First-principles data

DFT-r2SCAN predicts that substitutional Au on the Ga site at the As-core 90° Shockley partial in AsGa [No. 216] (Burgers vector 1/6⟨112⟩, line along ⟨110⟩, glide plane (111), core structure: glide set, with the double-period reconstruction, one defect per 16.0 Å of line) has a d_NN(Au), bulk, q = -1 of 2.49 Å, a Lowdin charge of Au, bulk defect in charge state -1 of 0.67 e and a Hirshfeld magnetic moment of Au in the bulk in charge state -1 of 0.20 μB.
DFT-r2SCAN gives amorphous Si₂N₂O with one added Au atom (charge -1, mean over cells' lowest sites) (remark: this method missed its lab check; a learned potential made the glass) a distance from Au to its nearest neighbor of 2.25 Å.